Simulation summary

Calculations on an In atom (bonded to 5 O; to 6 O without the defect; 3.96 Å from the defect) at interstitial H (charge -1; as a hydroxyl; nearest metals Zn at 2.4 Å, Ga at 2.4 Å, Ga at 2.8 Å, Ga at 3.4 Å and Ga at 3.6 Å) in amorphous InGaZnO4 (cooled at 270 K/ps) with HSE06 on r²SCAN geometries (remark: such values missed their lab check, which had only other elements; a learned potential made the glass; metals trap two of the electrons, and in HSE06 such forms are almost never as stable as charge +1; includes a lasting rearrangement of the glass) yield a ¹¹⁵In quadrupolar coupling constant C_Q of 210 MHz.